At the DFT-HSE06 level, an InGaS2(010) slab (space group P2_1/m, #11) (d_slab = 5.5 Å) shows a specific surface energy of 0.2 J/m^2.